Computed values

1. monoclinic hafnium oxide, (In_Hf–V_O) defect complex, charge -2, spin 1/2, on the O site with 3 Hf at a mean 2.08 Å, about C1 symmetry, nucleus: Hf with 7 O at 2.08 to 2.23 Å, 3.33 Å from the atom with the most spin: DD-PBE0 on HSE06 geometries (remark: hardly checked against measurements for such a metal; the orbital term is left out, and may be large; the isotropic part lacks core polarization) isotropic component of the ¹⁷⁷Hf hyperfine tensor -12.2 MHz, dipolar ¹⁷⁷Hf hyperfine coupling constant T (A∥ = a_iso + 2T) 3.40 MHz